Simulation summary

According to r2SCAN+rVV10, an orthorhombic Cd2LaPt(131) slab (Cmcm) has a vacuum work function of 3.4 eV. According to r2SCAN, the (001) surface of MnAlSi (C2/c) (no spin) has a vacuum work function of 4.3 eV. At the r2SCAN level, an orthorhombic PV2(210) slab (Pnma) shows a vacuum work function of 4.4 eV. At the r2SCAN level, a monoclinic Pd5Sb3(30-1) slab (C2/c) shows a vacuum work function of 4.7 eV. According to r2SCAN, the (0001) surface of Zr4Ti3Ge2C6 (P63/mmc) has a vacuum work function of 5.1 eV. At the r2SCAN level, an orthorhombic CoSiTa(112) slab (Pnma) (no spin) shows a vacuum work function of 4.6 eV. At the r2SCAN level, the (101) surface of Ti2Pd5 (C2/c) shows a vacuum work function of 4.1 eV. At the r2SCAN level, a tetragonal S8Zr21(001) slab (I4/m) shows a vacuum work function of 3.1 eV. According to r2SCAN, a cubic AlCo2W(111) slab (Fm-3m) has a vacuum work function of 4.5 eV. According to r2SCAN, a cubic Ga4Ir3Ru(211) slab (Im-3m) has a vacuum work function of 4.8 eV. According to r2SCAN, an orthorhombic BNi(111) slab (Cmcm) (no spin) has a vacuum work function of 5.3 eV. At the r2SCAN level, the (010) surface of CoIrSi2 (P21/m) (no spin) shows a vacuum work function of 4.9 eV. According to PBEsol, a tetragonal HHf4N4Ta(130) slab (I4/m) has a vacuum work function of 2.8 eV. According to r2SCAN+rVV10, the (111) surface of Pd9As8 (Fm-3m) has a vacuum work function of 4.9 eV. According to r2SCAN, a β-BW(010) slab (Cmcm) has a vacuum work function of 4.6 eV. According to r2SCAN, a trigonal As2C2Zr3(0001) slab (P-3m1) has a vacuum work function of 5.1 eV. At the r2SCAN level, the (110) surface of Ir3PtP2 (I41md) shows a vacuum work function of 5.2 eV. According to r2SCAN, an orthorhombic FeInPd3(010) slab (Cmmm) has a vacuum work function of 4.4 eV. At the r2SCAN+rVV10 level, a tetragonal Be2GeTe4(001) slab (P-42c) shows a vacuum work function of 4.8 eV. At the r2SCAN+rVV10 level, an orthorhombic RbTe3(131) slab (Cmcm) shows a vacuum work function of 3.9 eV. At the r2SCAN level, an orthorhombic Pt2Ta(010) slab (Cmcm) shows a vacuum work function of 5.0 eV. According to r2SCAN, the (110) surface of Pd2GaSn3 (I-42d) has a vacuum work function of 4.5 eV. According to r2SCAN, a triclinic FeNi3P10Si2(11-1) slab (P-1) (no spin) has a vacuum work function of 5.4 eV. According to r2SCAN+rVV10, the (10-17) surface of Th2CN (R-3m) has a vacuum work function of 2.4 eV.